Computed values

With BEEF-vdW, we obtain for Co3RbO6 in C2/m, #12 (-2% biaxial strain in the (010) plane) a magnetic moment per atom of 0.2 μB/atom.

With HSE06, we obtain for PtCrF6 in P-1, #2 a magnetic moment per atom of 0.2 μB/atom.

Calculations on PtCoFe in P63/mmc, #194 (at 6 GPa) with mBEEF yield a magnetic moment per atom of 1.7 μB/atom.

Calculations on Al2Co2Ti in R3m, #160 (-2% uniaxial strain along [0001]) with MS0 yield a magnetic moment per atom of 0.6 μB/atom.

With TM, we obtain for SnVW2Se8 in P3m1, #156 a magnetic moment per atom of 0.1 μB/atom.

With PBEsol, we obtain for wolframite WNiO4 (-1% biaxial strain in the (010) plane) a magnetic moment per atom of 0.3 μB/atom.

Calculations on MnRb2CsO4 in I-42m, #121 (at 0.5 GPa) with LAK yield a magnetic moment per atom of 0.2 μB/atom.

With PBEsol+SOC, we obtain for AuCo4Tb in F-43m, #216 a magnetic moment per atom of 1.9 μB/atom.

With LDA (VWN), we obtain for GaNi2Co in P4/mmm, #123 (-3% biaxial strain in the (001) plane, other dimensions held) a magnetic moment per atom of 0.4 μB/atom.

With PBEsol, we obtain for AgNi in Pmma, #51 a magnetic moment per atom of 0.1 μB/atom.

Calculations on PtCoMn2 in P4/mmm, #123 with LDA yield a magnetic moment per atom of 2.1 μB/atom.

With r2SCAN, we obtain for Ni9Pt2Co in P-3m1, #164 (+0.5% biaxial strain in the (0001) plane) a magnetic moment per atom of 0.8 μB/atom.

With HISS, we obtain for Fe3B in Pnma, #62 (+2% biaxial strain in the (010) plane, other dimensions held) a magnetic moment per atom of 2.0 μB/atom.

Calculations on Ge2MnSe4 in C2/m (spins up-up-down) with BEEF-vdW yield a magnetic moment per atom of 0.1 μB/atom.

With PBEsol, we obtain for PbMnF6 in P-1, #2 (on the lattice of MnSnF6) a magnetic moment per atom of 0.0 μB/atom.

Calculations on NiSmSi in I41md, #109 with HISS yield a magnetic moment per atom of 1.7 μB/atom.